Calculations on trigonal actinium oxide (Ac2O3) [P-3m1, #164] with r2SCAN yield an ε_∞ (r2SCAN) of 4.19.